Ti6Ga2O in Fm-3m was studied in optB86b-vdW (remark: doubtful: the gap is so narrow that the bands may be crossed or inverted), where its calculated smallest direct gap equals 0.151 eV. Within r2SCAN, a V_Ge^0 center in MgLaPtGe2 in I-4m2 (cell size N_atoms = 25) is found to have a near-Fermi-level density of states (DOS, window half-width ≈ 0.4 eV) of 0.373 states/eV per atom.